DFT results

We ran r2SCAN+rVV10 on BMe3 adsorbed on Si0.5Ge0.5(100)-(2×1), with one H on each dimer atom (adsorbed as the whole molecule, 0.82 per square nanometre) (remark: one random arrangement of the alloy) and found that its nearest nonbonded approach of adsorbate B to surface H is 2.46 angstrom.